We ran r2SCAN+rVV10 on Cu3NbS4(110)/Si3Ge(112) [diamond structure (110)] and found that its ideal work of separation (W_sep) is 0.89 J/m² and its interface dipole Δ is 0.88 eV.
We ran r2SCAN+rVV10 on I-42d SiO2(100) on I4/mmm Ba4As2O(001) and found that its ideal work of separation (W_sep) is 0.87 J/m² and its interface dipole Δ is 1.70 eV.
When F-43m ZnTe(110) on Cmc21 Si2N2O(100) is calculated with r2SCAN+rVV10, the ideal work of separation (W_sep) is 1.04 J/m² and the interface dipole Δ is -0.69 eV.
We ran r2SCAN+rVV10 on NbP(001)/MgAg(100) (remark: the work of separation and contact potential missed their lab checks) and found that its ideal work of separation (W_sep) is 2.25 J/m² and its contact potential difference Φ(NbP) − Φ(MgAg) is 0.32 eV.
When MgAl2O4(100)/ZnAl2Se4(100) is calculated with r2SCAN+rVV10, the ideal work of separation (W_sep) is 0.98 J/m² and the interface dipole Δ is -0.86 eV.
When Si(100)/Pb2ZrTiO6(100) [perovskite (110)] is calculated with r2SCAN+rVV10, the ideal work of separation (W_sep) is 1.37 J/m² and the interface dipole Δ is 1.97 eV.
When NbP(001)/ZnP2(001) is calculated with r2SCAN+rVV10 (remark: this method failed a lab check: work of separation), the ideal work of separation (W_sep) is 0.67 J/m².
We ran r2SCAN+rVV10 on I4/mmm In(101) on P63/mmc CuS(0001) and found that its ideal work of separation (W_sep) is 0.98 J/m², its minimum interfacial distance is 2.75 Å and its contact potential difference Φ(In) − Φ(CuS) is -1.64 eV.
We ran r2SCAN+rVV10 on monoclinic MoO2(010)/SiO2(101) (I-42d) (remark: this method failed a lab check: work of separation) and found that its ideal work of separation (W_sep) is 1.87 J/m².
When NbAs(001)/AuSn4(001) is calculated with r2SCAN+rVV10 (remark: the work of separation and contact potential missed their lab checks), the ideal work of separation (W_sep) is 1.05 J/m² and the contact potential difference Φ(NbAs) − Φ(AuSn4) is 0.08 eV.
We ran r2SCAN+rVV10 on Co(0001) on AlPO4(10−12) (berlinite structure) (remark: this method failed a lab check: a work of adhesion's change between two substrates) and found that its separation work is 0.72 J/m², its work of adhesion Wad (at most 2γ_metal) is 0.72 J/m² and its contact angle (CA) is 136 °.
We ran r2SCAN+rVV10 on I41md NbAs(001) on P-3m1 Hf2N2S(01-11) (remark: this method failed a lab check: work of separation) and found that its ideal work of separation (W_sep) is 1.19 J/m².
We ran r2SCAN+rVV10 on F-43m GaN(110) on P-43m Cu3VSe4(110) and found that its ideal work of separation (W_sep) is 0.90 J/m² and its interface dipole Δ is -0.66 eV.
We ran r2SCAN+rVV10 on Ag(001)/graphite-type C(0001) (remark: this method failed its lab check) and found that its separation work is 0.51 J/m² and its work of adhesion Wad (at most 2γ_metal) is 0.51 J/m². When Ag on C (graphite) is measured, the work of adhesion is 0.255 J/m² (1253 K, liquid metal, wetting angle).
We ran r2SCAN+rVV10 on CuAl(11-2)/LaAsTe(101) (remark: this method failed a lab check: work of separation) and found that its ideal work of separation (W_sep) is 0.98 J/m².
When Rh(001)/rutile-type TiO2(100) is calculated with r2SCAN+rVV10 (remark: this method failed a lab check: a work of adhesion's change between two substrates), the separation work is 1.39 J/m², the work of adhesion Wad (at most 2γ_metal) is 1.39 J/m² and the contact angle (CA) is 123 °.
We ran r2SCAN+rVV10 on ZrSi2(010)/BaGeF6(10-10) (remark: this method failed a lab check: work of separation) and found that its ideal work of separation (W_sep) is 0.56 J/m².
We ran r2SCAN+rVV10 on R3m NiS(11-20) on P63/mmc Ta2GaC(0001) and found that its ideal work of separation (W_sep) is 4.02 J/m² and its minimum interfacial distance is 2.42 Å.
When Fd-3m ZnAl2S4(100) on P63/mmc BaNiO3(11-20) is calculated with r2SCAN+rVV10, the ideal work of separation (W_sep) is 1.14 J/m², the minimum interfacial distance is 1.92 Å and the interface dipole Δ is 2.01 eV.
When Si(100)/TlSe(110) is calculated with r2SCAN+rVV10, the ideal work of separation (W_sep) is 1.14 J/m².
We ran r2SCAN+rVV10 on NbP(001)/GaAs(110) (remark: this method failed a lab check: work of separation) and found that its ideal work of separation (W_sep) is 1.29 J/m².
When Na(110) on Mo2C(101) (ζ-Fe2N structure) is calculated with r2SCAN+rVV10, the separation work is 1.39 J/m², the work of adhesion Wad (at most 2γ_metal) is 0.53 J/m² and the contact angle (CA) is 0 °.